Simulation summary

C6Cl6 [P21/c], +1% biaxial strain in the (100) plane, other dimensions held by rVV10 => effective mass of electrons 0.72 m0
cubic double perovskite Ba₂BiTaO₆, at 10 GPa by PBEsol => volume 14.8 Å³/atom